Calculated properties

the NiWO₄(001) surface (P2₁/c, #14) (5.0 Å film) was studied in CHGNet 0.3.0 (machine-learned potential), where its E_surf equals 0.64 J/m2.

Within DFT-HSE06, the (110) surface of Pd4AuSn (C2/m) (10.7 Å film) (remark: doubtful: it includes the strain energy of another functional's geometry) is found to have an E_surf of 1.38 J/m2.

Experiment gives As2SSe2 (amorphous) an optical gap of 1.94 eV. Within r2SCAN+D3(BJ)-ATM, As2SSe2 (C2/m) is found to have a calculated maximum bandgap in the neighbourhood of the Fermi energy of 0.788 eV and a calculated occupied-unoccupied gap of 0.788 eV.

Within BEEF-vdW, the HfAu₅(100) surface (C2/m, #12) (17.6 Å film) (remark: doubtful: it includes the strain energy of another functional's geometry) is found to have an E_surf of 0.92 J/m2.

Within DFT-PBEsol, ErSnGe (Cmcm, #63) is found to have a formation energy from the elements of -0.64 eV atom⁻¹.

Within DFT-PBEsol, a Si_Al center (site 2 of 7) in MoAl₄ (P1, #1) (1 in 24) (remark: doubtful: it relaxed to a cell whose proportions differ from the given one's by over 8%) is found to have a ΔE_sub of -0.15 eV.

Within DFT-r2SCAN, a Cu_Ag center (6-fold site) in LaAg₅ (P6/mmm, #191) (1 in 30) is found to have a ΔE_sub of 0.24 eV.

Within DFT-PBEsol, Cu₂SiSe₃ (Imm2, #44) (remark: without LO-TO splitting) is found to have a highest optical phonon frequency at Γ of 414 cm⁻¹.